* tetragonal ordered In0.5Ga0.5N (P-4m2): PBEsol (remark: doubtful: it includes the strain energy of another functional's geometry) energy of mixing ΔE_mix (reference states: InN and GaN, both in space group F-43m) 46.19 meV per atom